Simulation summary

PW6B95-D3(BJ)//ωB97X-D3(BJ) run on vapor-phase oxidative addition (OA) step Co(CH₂CHCH₂)(CO)₂ + H₂ → CoH₂(CH₂CHCH₂)(CO)₂ (remark: the same calculation in ωB97M-V missed its lab check on activation energies) finished: enthalpy of the singlet transition state for step 1 of 2 relative to the separated reactants at 298 K = 3.5 kJ/mol
ωB97M-V//ωB97X-D3(BJ) (ωB97X-V for some structures) run on the gas-phase oxygen transfer Ru(PhEt) + N2O → RuO(PhEt) + N2, PhEt: ethylbenzene (remark: this method missed its lab check on activation energies; a lower saddle may exist) finished: relative enthalpy of the triplet transition state for step 2 of 2 at 298 K (separated reactants = 0) = -79.9 kJ/mol
r2SCAN-D4//ωB97X-D3(BJ) run on vapor-phase conversion of MoF₆ and BCl₃ into MoClF₅ and BCl₂F by exchange of ligands (remark: not checked against measurements) finished: enthalpy of the singlet transition state for step 2 of 2 relative to the separated reactants at 298 K = 35.1 kJ/mol
PBE0-D3(BJ)//ωB97X-D3(BJ) run on homogeneous gas-phase protolytic reaction between IrF₆ and HI producing IrF₅I and HF (remark: the same calculation in ωB97M-V missed its lab check on activation energies; strong spin-orbit coupling is left out) finished: transition-state enthalpy at 298 K (relative to the separated reactants, quartet path, step 2 of 2) = 15.5 kJ/mol
PBE0-D3(BJ)//ωB97X-D3(BJ) run on gas-phase ligand exchange Ir(Me-amd)(CO)2 + BH3 → IrH(CO)2 + BH2N(C(CH3)(NCH3))(CH3), Me-amd: N,N'-dimethylacetamidinate (remark: not checked against measurements) finished: enthalpy of the singlet transition state for step 2 of 2 relative to the separated reactants at 298 K = -165.0 kJ/mol
ωB97M-V//ωB97X-D3(BJ) run on vapor-phase conversion of RhF₆ and AlCl₃ into RhClF₅ and AlCl₂F by exchange of ligands (remark: not checked against measurements; a lower saddle may exist) finished: transition-state enthalpy at 298 K (relative to the separated reactants, quartet path, step 1 of 2) = -253.1 kJ/mol
PBE0-D3(BJ)//ωB97X-D3(BJ) run on gas-phase ligand exchange Ir(acac)(cod) + Si2H6 → IrH(cod) + CH3C(O)CHC(CH3)OSiH2SiH3, acac: acetylacetonate, cod: 1,5-cyclooctadiene (remark: not checked against measurements) finished: enthalpy of the singlet transition state for step 2 of 2 relative to the separated reactants at 298 K = 70.6 kJ/mol
PW6B95-D3(BJ)//ωB97X-D3(BJ) run on gas-phase ligand exchange Ru(C2H5)Cp(CO)2 + SiH3N(CH3)2 → Ru(N(CH3)2)Cp(CO)2 + SiH3CH2CH3 (remark: not checked against measurements; part of the path wasn't followed, so the barrier may be higher) finished: singlet TS enthalpy at 298 K with respect to the isolated reactants = 239.5 kJ/mol
r2SCAN-D4//ωB97X-D3(BJ) run on homogeneous gas-phase protolytic reaction between TaI₅ and N₂H₄ producing Ta(NH₂NH)I₄ and HI (remark: the same calculation in ωB97M-V missed its lab check on activation energies) finished: enthalpy of the singlet transition state for step 2 of 2 relative to the separated reactants at 298 K = -64.0 kJ/mol
r2SCAN-D4//ωB97X-D3(BJ) run on homogeneous gas-phase protolytic reaction between SiH₃N(CH₃)₂ and HI producing SiH₃I and HN(CH₃)₂ (remark: the same calculation in ωB97M-V missed its lab check on activation energies) finished: enthalpy of the singlet transition state for step 2 of 2 relative to the separated reactants at 298 K = -26.2 kJ/mol
PBE0-D3(BJ)//ωB97X-D3(BJ) run on the gas-phase ligand exchange CoCp2 + AlCl3 → CoCpCl + AlCpCl2 (remark: not checked against measurements; spin-contaminated) finished: transition-state enthalpy at 298 K (relative to the separated reactants, doublet path, step 1 of 2) = -10.5 kJ/mol
PW6B95-D3(BJ)//ωB97X-D3(BJ) run on gas-phase reaction Zr(N(CH3)2)4 + cyclo[NHSiH2NHSiH2] → Zr(NHSiH2NHSiH2N(CH3)2)(N(CH3)2)3, second reactant: a molecular model of a silazane ring of two Si; surface modeled: silicon nitride (remark: not checked against measurements; a structure keeps a stray imaginary mode) finished: enthalpy of the singlet transition state for step 2 of 2 relative to the separated reactants at 298 K = -79.5 kJ/mol
PBE0-D3(BJ)//ωB97X-D3(BJ) run on homogeneous gas-phase silylation step MoF₅ + Si₂H₆ → Mo(SiH₃)F₄ + SiH₃F (remark: not checked against measurements; part of the path wasn't followed, so the barrier may be higher) finished: transition-state enthalpy at 298 K (relative to the separated reactants, doublet path) = 24.7 kJ/mol
PBE0-D3(BJ)//ωB97X-D3(BJ) run on gas-phase ligand exchange SiH2Cl2 + Al(N(CH3)2)3 → SiHCl2N(CH3)2 + AlH(N(CH3)2)2 (remark: not checked against measurements; a lower saddle may exist) finished: enthalpy of the singlet transition state for step 2 of 2 relative to the separated reactants at 298 K = -24.2 kJ/mol
CCSD(T)//ωB97X-D3(BJ) run on vapor-phase conversion of TaF₅ and BCl₃ into TaClF₄ and BCl₂F by exchange of ligands (remark: not checked against measurements; its basis overbinds saddles with such heavy atoms, so the barrier is probably too low) finished: enthalpy of the singlet transition state for step 2 of 2 relative to the separated reactants at 298 K = -30.2 kJ/mol
PBE0-D3(BJ)//ωB97X-D3(BJ) run on gas-phase reaction Al(CH3CH(CH3)O)(CH3)2 + cyclo[OSiH2OSiH2OSiH2] → Al(OSiH2OSiH2OSiH2OCH(CH3)2)(CH3)2, second reactant: a molecular model of a siloxane ring of three Si; surface modeled: silica (remark: not checked against measurements) finished: enthalpy of the singlet transition state for step 2 of 2 relative to the separated reactants at 298 K = -87.6 kJ/mol